Calculated properties

At the r²SCAN on HSE06 geometries level, a Pt-for-Ga substitution (Pt_Ga) in alpha-GaN (charge 0, spin 3/2, about C3v symmetry, nucleus: Ga with 4 N at 1.94 to 1.95 Å, 3.22 Å from the atom with the most spin, mean of 3 alike) shows a CQ(⁶⁹Ga) of 4.62 MHz and a Voronoi atomic spin population ρ of 0.006 electrons.

At the HSE06 level, a Mg-for-Ga substitution (Mg_Ga) in monoclinic Ga2O3 (charge +1, spin 1, on the Ga site with 6 O at a mean 2.00 Å, about C1 symmetry, nucleus: Ga with 4 O at 1.82 to 1.90 Å, 4.3 Å from the atom with the most spin, mean of 2 alike) (remark: the sign means little, as η is near 1) shows a CQ(⁶⁹Ga) of 26.6 MHz and a quadrupolar asymmetry parameter ηQ of 0.90.